First-principles data

- scandium oxychloride [Pmmn]: HSE06+D3(BJ) theoretical band gap 6.00 eV